Within r²SCAN+rVV10, TaHS2 (R3m, no. 160) is found to have an effective mass of electrons of 0.71 m_e. Ba2ZnTeSe5 (Cmc21, no. 36) was studied in r²SCAN+rVV10, where its effective mass of electrons equals 0.35 m_e. Within r²SCAN+rVV10, C6H14N8O4 (P21/c, no. 14) is found to have an effective mass of electrons of 3.80 m_e. CsLaMo2O8 (P-3m1, no. 164) was studied in r2SCAN meta-GGA, where its effective mass of electrons equals 1.80 m_e. Within r²SCAN+rVV10, Rb2SmInI6 (R3, no. 146) is found to have an effective mass of electrons of 0.87 m_e. MgNiTi2O6 (R3) was studied in r²SCAN+U, where its effective mass of electrons equals 9.10 m_e. cesium carbonate (Cs2CO3) (P63/mmc, no. 194) was studied in r2SCAN meta-GGA, where its effective mass of electrons equals 0.52 m_e. Li3La2NpSe6 (C2/m, no. 12) was studied in r²SCAN+rVV10, where its effective mass of electrons equals 0.51 m_e. Within r2SCAN meta-GGA, K2AuH5 (I4mm, no. 107) is found to have an effective mass of electrons of 0.75 m_e. BaMgHF3 (Cmcm, no. 63) was studied in r2SCAN meta-GGA, where its effective mass of electrons equals 1.10 m_e. Within r²SCAN+rVV10, Rb2ZnAsH (P21/m, no. 11) is found to have an effective mass of electrons of 0.44 m_e. Within r²SCAN+rVV10, RbYNiS3 (P21/m, no. 11) is found to have an effective mass of electrons of 1.40 m_e.